formula  method  clamped-ion dielectric permittivity ε(∞)  frequency of the lowest Γ-point optical mode [cm⁻¹]  max. Gamma-point phonon frequency (incl. LO/TO splitting) [cm⁻¹]  measured
cubic BaF2  r2SCAN meta-GGA  2.27  185  340  electronic permittivity = 2.18